HSE06+D3(BJ) gives AgGeSeS₂ [C2/m] ((001) in-plane biaxial strain of +3%) a calculated energy band gap of 0.00 eV.

DFT-PBEsol gives WTiSi₂ [P4mm] a K_0 of 197 GPa.